First-principles data

rhombohedral Li2O11Ta4 (space group R-3c, #167), gap: own, wavelength: 589, thickness: 500 | r2SCAN | computed absorption onset offset E_onset − Eg: 0.22 eV | computed Kane energy EP of the lowest direct interband transition: 0.18 eV | refractive index at a wavelength of 589 nm: 2.15 | refractive-index anisotropy at 589 nm: 0.077
tetragonal GeScTa (space group P4/nmm, #129) | r2SCAN+rVV10 | largest site-resolved magnetic moment: 0.25 Bohr magnetons | saturation magnetisation μ_0M_s: 0.12 T | magnitude of the spin polarisation of the Fermi-level density of states: 23 % | E(lowest non-FM order) − E(FM): 7 meV per magnetic atom